pristine monoclinic HfO<sub>2</sub>(-111) slab after swapping 3.1 O atoms per nm² for 2 F atoms each, 1.31 nm² cell | r²SCAN+rVV10 | mean Bader charge per added fluorine atom bonded to 2 Hf -0.77 e | mean F-Hf bond distance for added F coordinated to 2 Hf 2.174 angstrom